tetragonal ZnIn2Se4 (zinc indium selenide) (P-42m, #111)
functional: r²SCAN
remark: without LO-TO splitting
top zone-centre optical mode: 213 1/cm

orthorhombic Al3P2As (Imm2, #44)
functional: HSE
calculated minimum direct band gap: 2.276 eV